When gaseous Mg(OMe)2 (name: dimethoxomagnesium) is calculated with PBE0-D3(BJ)//ωB97X-D3(BJ) (remark: not checked against measurements), the vertical ionization energy is 8.92 eV, the adiabatic IE is 8.91 eV, the AEA is 0.49 eV and the E(neutral) − E(anion) at the anion's equilibrium geometry is 1.30 eV.
When gaseous MeSH (name: methanethiol) is calculated with CCSD(T)//ωB97X-D3(BJ), the vertical ionization energy is 9.48 eV and the adiabatic IE is 9.40 eV.
We ran PBE0-D3(BJ)//ωB97X-D3(BJ) on gaseous AlH2(PH3) (name: dihydrido(phosphine)aluminium) (remark: not checked against measurements) and found that its vertical ionization energy is 6.75 eV, its adiabatic IE is 6.03 eV, its electron affinity at the fixed neutral geometry is 0.40 eV, its AEA is 0.78 eV and its E(neutral) − E(anion) at the anion's equilibrium geometry is 1.09 eV.
We ran B2GP-PLYP-D3(BJ)//ωB97X-D3(BJ) on gaseous SiH2(tBu) (name: (tert-butyl)dihydridosilicon) (remark: not checked against measurements) and found that its vertical ionization energy is 7.83 eV, its adiabatic IE is 6.86 eV, its electron affinity at the fixed neutral geometry is 0.64 eV and its E(neutral) − E(anion) at the anion's equilibrium geometry is 1.70 eV.
We ran CCSD(T)//ωB97X-D3(BJ) on gaseous IrO2Cl2 (name: dichlorodioxoiridium) (remark: not checked against measurements; a large triples correction) and found that its vertical ionization energy is 9.67 eV.
We ran PBE0-D3(BJ)//ωB97X-D3(BJ) on gaseous WCl5(SH) (name: pentachloro(sulfanyl)tungsten) (remark: not checked against measurements) and found that its vertical ionization energy is 9.85 eV, its adiabatic IE is 9.03 eV, its electron affinity at the fixed neutral geometry is 3.67 eV, its AEA is 3.97 eV and its E(neutral) − E(anion) at the anion's equilibrium geometry is 4.15 eV.
We ran CCSD(T)//ωB97X-D3(BJ) on gaseous SCl2 (name: sulfur dichloride) (remark: not checked against measurements) and found that its vertical ionization energy is 9.59 eV, its electron affinity at the fixed neutral geometry is 0.28 eV and its E(neutral) − E(anion) at the anion's equilibrium geometry is 3.71 eV.
When gaseous PMe2Ph (name: dimethyl(phenyl)phosphine) is calculated with r2SCAN-D4//ωB97X-D3(BJ) (remark: not checked against measurements), the vertical ionization energy is 7.81 eV and the adiabatic IE is 7.16 eV.
When gaseous Sb(OMe) (name: methoxoantimony) is calculated with B2GP-PLYP-D3(BJ)//ωB97X-D3(BJ) (remark: not checked against measurements), the vertical ionization energy is 7.79 eV, the adiabatic IE is 7.63 eV, the electron affinity at the fixed neutral geometry is 0.96 eV, the AEA is 1.08 eV and the E(neutral) − E(anion) at the anion's equilibrium geometry is 1.12 eV.
We ran CCSD(T)//ωB97X-D3(BJ) on gaseous SF3Br (name: bromotrifluorosulfur) (remark: not checked against measurements) and found that its vertical ionization energy is 11.82 eV, its electron affinity at the fixed neutral geometry is 0.95 eV, its AEA is 2.41 eV and its E(neutral) − E(anion) at the anion's equilibrium geometry is 3.63 eV.
When gaseous GeCpMe3 (name: (cyclopentadienyl)trimethylgermane) is calculated with PBE0-D3(BJ)//ωB97X-D3(BJ) (remark: not checked against measurements), the vertical ionization energy is 7.93 eV and the adiabatic IE is 7.51 eV.
When gaseous ReO2(OMe) (name: methoxodioxorhenium) is calculated with r2SCAN-D4//ωB97X-D3(BJ) (remark: not checked against measurements), the vertical ionization energy is 8.97 eV, the adiabatic IE is 8.77 eV, the electron affinity at the fixed neutral geometry is 0.92 eV, the AEA is 1.57 eV and the E(neutral) − E(anion) at the anion's equilibrium geometry is 2.11 eV.
When gaseous AsOBr2 (name: dibromooxoarsenic) is calculated with B2GP-PLYP-D3(BJ)//ωB97X-D3(BJ) (remark: not checked against measurements), the vertical ionization energy is 10.33 eV, the ionization energy (adiabatic, cation rearranged) is 8.90 eV, the electron affinity at the fixed neutral geometry is 3.72 eV, the AEA is 4.34 eV and the E(neutral) − E(anion) at the anion's equilibrium geometry is 4.76 eV.
When gaseous AlCl3(PH3) (name: trichloro(phosphine)aluminium) is calculated with ωB97M-V//ωB97X-D3(BJ) (remark: not checked against measurements), the vertical ionization energy is 11.03 eV, the AEA is 0.66 eV and the E(neutral) − E(anion) at the anion's equilibrium geometry is 1.95 eV.
When gaseous AsOF (name: fluorooxoarsenic) is calculated with ωB97M-V//ωB97X-D3(BJ) (remark: not checked against measurements), the vertical ionization energy is 11.62 eV, the adiabatic IE is 11.24 eV, the electron affinity at the fixed neutral geometry is 1.04 eV, the AEA is 1.29 eV and the E(neutral) − E(anion) at the anion's equilibrium geometry is 1.48 eV.
When gaseous Zr(OH)4 (name: tetrahydroxozirconium) is calculated with CCSD(T)//ωB97X-D3(BJ) (remark: not checked against measurements), the vertical ionization energy is 11.18 eV and the adiabatic IE is 10.51 eV.
We ran r2SCAN-D4//ωB97X-D3(BJ) on gaseous SnO2 (name: tin dioxide) (remark: not checked against measurements) and found that its vertical ionization energy is 10.66 eV, its adiabatic IE is 10.65 eV, its electron affinity at the fixed neutral geometry is 1.31 eV, its AEA is 2.40 eV and its E(neutral) − E(anion) at the anion's equilibrium geometry is 3.08 eV.
When gaseous GeF3(NH2) (name: aminotrifluorogermane) is calculated with ωB97M-V//ωB97X-D3(BJ) (remark: not checked against measurements), the vertical ionization energy is 11.74 eV, the adiabatic IE is 10.78 eV, the AEA is 0.78 eV and the E(neutral) − E(anion) at the anion's equilibrium geometry is 3.15 eV.
When gaseous mmp (name: 1-methoxy-2-methyl-2-propoxyl radical) is calculated with r2SCAN-D4//ωB97X-D3(BJ) (remark: not checked against measurements), the vertical ionization energy is 8.68 eV, the ionization energy (adiabatic, cation rearranged) is 5.61 eV, the electron affinity at the fixed neutral geometry is 1.58 eV and the E(neutral) − E(anion) at the anion's equilibrium geometry is 1.87 eV.
We ran PBE0-D3(BJ)//ωB97X-D3(BJ) on gaseous PtBr2 (name: platinum dibromide) (remark: not checked against measurements) and found that its vertical ionization energy is 9.90 eV, its electron affinity at the fixed neutral geometry is 3.33 eV, its AEA is 3.42 eV and its E(neutral) − E(anion) at the anion's equilibrium geometry is 3.56 eV.
We ran B2GP-PLYP-D3(BJ)//ωB97X-D3(BJ) on gaseous SiPhCl3 (name: trichloro(phenyl)silane) (remark: not checked against measurements) and found that its vertical ionization energy is 9.65 eV, its adiabatic IE is 9.32 eV, its AEA is 0.34 eV and its E(neutral) − E(anion) at the anion's equilibrium geometry is 2.50 eV.
When gaseous MoCp(OH) (name: (cyclopentadienyl)(hydroxo)molybdenum) is calculated with ωB97M-V//ωB97X-D3(BJ) (remark: not checked against measurements), the vertical ionization energy is 6.34 eV, the adiabatic IE is 6.19 eV, the electron affinity at the fixed neutral geometry is 0.25 eV, the AEA is 0.32 eV and the E(neutral) − E(anion) at the anion's equilibrium geometry is 0.31 eV.
We ran B2GP-PLYP-D3(BJ)//ωB97X-D3(BJ) on gaseous c-C4F8O (name: octafluorotetrahydrofuran) and found that its vertical ionization energy is 12.74 eV and its adiabatic IE is 11.86 eV.
We ran PBE0-D3(BJ)//ωB97X-D3(BJ) on gaseous YHCl2 (name: dichlorohydridoyttrium) (remark: not checked against measurements) and found that its vertical ionization energy is 9.98 eV, its adiabatic IE is 9.25 eV, its electron affinity at the fixed neutral geometry is 1.21 eV, its AEA is 1.32 eV and its E(neutral) − E(anion) at the anion's equilibrium geometry is 1.48 eV.